Compound  Case  Functional  Remark  Log10 of the uptake rate on Mo(110) over that on Si3N4 (150 °C)  Log10 of the uptake rate on Mo(110) over that on Si3N4 (250 °C)  Log10 of the uptake rate on Mo(110) over that on Si3N4 (350 °C)
bare Mo(110) versus amorphous Si3N4 with 4.3 NH2 and 4.3 NH per nm²  initial uptake of bis(cyclopentadienyl)dihydridomolybdenum after the inhibitor (dimethylamino)trimethylsilane (100 Pa; a full layer wherever it stays), precursor at 10 Pa  transition-state theory on rev-vdW-DF2//r2SCAN+rVV10 (no better than guessing on published processes)  this method missed its lab check on sticking probabilities; first steps on ideal surfaces, not a film's selectivity; one patch of a glass that a learned potential made; the slab has a lower form; this approach missed its lab check on selectivity; uptake on Mo(110) is rough  13.4  10.9  9.3